First-principles data

Formula	Symmetry	Case	Functional	Remark	Specific surface energy [J m-2]
InAl2PSb2	P3m1	(11-20) surface, 4.3 Å film	PBEsol	-	0.43
Ge2 Sc2 Te5(0 1 0) surface	Cm, #8	d_slab = 8.8 Å	r²SCAN	-	0.28
C2 Sb2 Ti3 V1(11-20) surface	P3m1, #156	d_slab = 6.4 Å	HSE06	doubtful: it includes the strain energy of another functional's geometry	1.81
Hf1 Pd2 Zr3(1 1 0) surface	P4mm, #99	d_slab = 4.7 Å	PBEsol	-	1.87
Mn4RhCo3	I4/mmm	(100) surface, 8.1 Å film	BEEF-vdW	doubtful: it includes the strain energy of another functional's geometry	2.32
In1 Pd1(0 0 1) surface	P213, #198	d_slab = 10.4 Å	CHGNet 0.3.0 (machine-learned potential)	-	0.31
Ge1 Rh1 Zr4(1 0 0) surface	I422, #97	d_slab = 6.5 Å	HSE06	doubtful: it includes the strain energy of another functional's geometry	2.04
As2 Hg1 K2 Na2(11-20) surface	R-3m, #166	d_slab = 10.6 Å	PBEsol	-	0.28
PtAg3	R-3m	(11-20) surface, 8.4 Å film	HISS	doubtful: it includes the strain energy of another functional's geometry	1.17
Co1 Ga1 Mo1(1 1 0) surface	I4mm, #107	d_slab = 13.7 Å	r²SCAN	-	2.07
NaFeP	P4/nmm	(101) surface, 6.5 Å film	PET-OMat-S (machine-learned potential)	-	1.02
Ag3 F2 S1(0 1 0) surface	Immm, #71	d_slab = 9.8 Å	HSE06	doubtful: it includes the strain energy of another functional's geometry	0.21